Computed values

Rb2Ag3P2 [P-3m1] by r2SCAN -> crystallographic density D_x 4.33 g/cm^3, energy relative to competing phases 64 meV atom⁻¹, atomisation energy per atom 2.69 eV per atom
Tl3Bi3Te2Se4 [P-3m1] by r2SCAN -> crystallographic density D_x 7.86 g/cm^3, energy relative to competing phases 9 meV atom⁻¹, atomisation energy per atom 2.76 eV per atom
SrAl2Si [Cmcm] by r2SCAN+rVV10 -> crystallographic density D_x 3.17 g/cm^3, atomisation energy per atom 3.91 eV per atom, DOS at the Fermi level 0.256 per eV per atom
Cs3Rh6Bi2As4 [I4/mmm] by r2SCAN -> crystallographic density D_x 7.44 g/cm^3, energy relative to competing phases 7 meV atom⁻¹, atomisation energy per atom 3.98 eV per atom, DOS at the Fermi level 0.30 per eV per atom
matlockite-type SrClF [P4/nmm] by r2SCAN+D3 -> crystallographic density D_x 4.03 g/cm^3, energy relative to competing phases -63 meV atom⁻¹
CrSBr [I4_1md] by r2SCAN+rVV10 -> crystallographic density D_x 4.29 g/cm^3, energy relative to competing phases 40 meV atom⁻¹, atomisation energy per atom 3.80 eV per atom; vs experimental value: CrSBr (Pmmn): density = 4.099 g/cm³ (single crystal, 294 K, X-ray density, single-crystal X-ray diffraction)
Ti4Mo3Zn [P4mm] by PBE -> crystallographic density D_x 7.04 g/cm^3, energy relative to competing phases -2 meV atom⁻¹, atomisation energy per atom 5.28 eV per atom, DOS at the Fermi level 1.19 per eV per atom
BaSi8 [P-3m1] by r2SCAN -> crystallographic density D_x 3.02 g/cm^3, energy relative to competing phases 72 meV atom⁻¹, atomisation energy per atom 4.46 eV per atom, DOS at the Fermi level 0.07 per eV per atom
ZrI2 [Pmn2_1] by r2SCAN+rVV10 -> crystallographic density D_x 5.94 g/cm^3, energy relative to competing phases -57 meV atom⁻¹, atomisation energy per atom 4.01 eV per atom
orthorhombic perovskite BaZrS3 by r2SCAN -> crystallographic density D_x 4.29 g/cm^3, energy relative to competing phases -26 meV atom⁻¹, atomisation energy per atom 5.46 eV per atom
ordered LaMg1.5Zn0.5 [P6_3/mmc] by r2SCAN -> crystallographic density D_x 4.44 g/cm^3, atomisation energy per atom 2.58 eV per atom, DOS at the Fermi level 0.863 per eV per atom
LiZr5Te4 [I-4] by r2SCAN+rVV10 -> crystallographic density D_x 6.98 g/cm^3, energy relative to competing phases 19 meV atom⁻¹, atomisation energy per atom 5.09 eV per atom, DOS at the Fermi level 0.35 per eV per atom
Ti2O3F [P4/mmm] by r2SCAN -> crystallographic density D_x 4.28 g/cm^3, energy relative to competing phases 70 meV atom⁻¹, DOS at the Fermi level 0.23 per eV per atom; vs experimental value: Ti2O3F (rutile, P42/mnm): density = 4.26 g/cm³ (X-ray density, X-ray cell)
Cu3Zr5Te12 [P-3m1] by PBEsol -> crystallographic density D_x 6.74 g/cm^3, DOS at the Fermi level 0.38 per eV per atom
K5V3F20 [P-1] by r2SCAN+rVV10 -> crystallographic density D_x 3.12 g/cm^3, energy relative to competing phases 28 meV atom⁻¹, atomisation energy per atom 4.40 eV per atom
NaZnP [Pnma] by optB86b-vdW -> crystallographic density D_x 3.75 g/cm^3, energy relative to competing phases 12 meV atom⁻¹